First-principles data

r2SCAN run on Ga3Sr2Si (Fmmm, no. 69) finished: second-order elastic constant C44 = 34.4 GPa, second-order elastic constant C55 = 60.4 GPa, second-order elastic constant C66 = 34.5 GPa
r2SCAN run on KGe2N3 (Cmc2_1, no. 36) finished: atomic volume = 13.1 Å³/atom
r2SCAN run on CsGdSe2O8 (P-3, no. 147) finished: density of states effective mass for electrons = 0.92 m0, NC (300 K) = 2.2e+19 cm^-3, energy offset of the next same-spin conduction band = 0.07 eV, energy separation to the opposite-spin conduction band minimum = 0.09 eV, mh* = 9.4 m0, valence-band density-of-states effective mass = 16 m0
r2SCAN run on Zn2PtSc (Fm-3m, no. 225) finished: B0 = 141 GPa
r2SCAN run on Cd3O2Cl2 (P2_1/c, no. 14) finished: electron effective mass m* = 0.25 m0
r2SCAN run on NpAuAg2O6 (C2/m, no. 12) finished: formation enthalpy = -1.28 eV atom⁻¹
r2SCAN run on Cu3Y2Si (Fmmm, no. 69) finished: interband imaginary permittivity ε″ at 3 eV = 6.7, interband imaginary permittivity ε″ at 5 eV = 8.0
r2SCAN+SOC run on C15H12O7 (P-1, no. 2) finished: band gap Eg including spin-orbit coupling (r2SCAN) = 2.72 eV
r2SCAN+rVV10 run on MoFeCs2S4 (Fddd, no. 70) finished: net magnetization = 0.099 T
r2SCAN+rVV10 run on C6H15N3OP2 (P-3, no. 147) finished: density of states effective mass for electrons = 3.3 m0, NC (300 K) = 1.5e+20 cm^-3, energy of the next conduction band above the lowest one = 0.04 eV, mh* = 29 m0, valence-band density-of-states effective mass = 20 m0, Nv at 300 K = 2.3e+21 cm^-3
r2SCAN+rVV10 run on C12H14CuO7P2 (C2/c, no. 15) finished: mh* along c = 15 m0
r2SCAN+rVV10 run on TcRb2I6 (Fm-3m, no. 225) finished: total magnetic moment per atom = 0.00 μB/atom
r2SCAN run on Cr4AlS8 (F-43m, no. 216) finished: shortest Al–S bond length = 2.27 Å, shortest Cr–S bond length = 2.34 Å
r2SCAN run on iron monoaluminide (FeAl) (P4/mmm, no. 123) finished: logarithmic volume derivative of the magnetic moment = 1.70, bulk modulus B = 103 GPa; vs experiment: FeAl (Pm-3m): bulk modulus 138 GPa (298 K, isothermal)
r2SCAN+rVV10 run on VFr2S2 (Ibam, no. 72) finished: shortest V–S bond length = 2.40 Å, shortest Fr–S bond length = 3.57 Å
r2SCAN+rVV10 run on C33H33Fe3MoO3P3 (R3, no. 146) finished: shortest H–C bond length = 1.08 Å, shortest C–O bond length = 1.16 Å, shortest C–C distance = 1.42 Å, shortest H–P bond length = 1.42 Å, shortest Mo–C bond length = 1.97 Å, shortest Fe–C bond length = 2.02 Å
r2SCAN run on TiGdNaO4 (P4/nmm, no. 129) finished: formation enthalpy = -3.21 eV atom⁻¹
r2SCAN run on TiAgB (P-3m1) finished: formation enthalpy = -0.52 eV atom⁻¹
r2SCAN+rVV10 run on PtHBr (Ama2) finished: electron mass parallel to the c-axis = 0.68 m0, electron m* (∥ a) = 0.87 m0, me* along b = 3.1 m0
HSE06 run on AlMoNbHf (F-43m, no. 216) finished: calculated band gap = 0.00 eV
r2SCAN run on La3Zn2Si3 (Cmcm) finished: volume-specific absorption cross-section σ_abs/V of a small sphere in H₂O (400–700 nm) = 16 μm²/μm³, volume-specific absorption cross-section σ_abs/V of a small sphere in H₂O (700–1350 nm) = 6.2 μm²/μm³
r2SCAN run on GaPt9Hf2 (P4/mmm, no. 123) finished: average Bader volume of Hf = 11.2 Å³, average Bader volume of Pt = 17.2 Å³, average Bader volume of Ga = 10.8 Å³
r2SCAN run on Ga2V3TiC2 (P3m1, no. 156) finished: intraband plasma frequency = 2.95 eV, √⟨v_F²⟩ = 3.08 ×10⁵ m/s, resistivity–mean free path product (ρλ) = 19.0 ×10⁻¹⁶ Ω m², minimum plasma frequency = 2.08 eV, maximum plasma frequency = 3.29 eV, ρλ product along the best axis = 15.6 ×10⁻¹⁶ Ω m²
r2SCAN run on Nb7S8 (P3m1, no. 156) finished: interband imaginary permittivity ε″ at 3 eV = 13, interband imaginary permittivity ε″ at 5 eV = 7.5